| Formula | Symmetry | Theory | Interband ε2 (0.5 eV) | Interband ε2 (0.75 eV) | Interband ε2 (1 eV) | Interband ε2 (1.25 eV) | Interband ε2 (1.5 eV) | Interband ε2 (2 eV) |
|---|---|---|---|---|---|---|---|---|
| tetragonal LaMgSn6 | P4/mmm | DFT (r2SCAN) | 123 | 97 | 76 | 62 | 39 | 26 |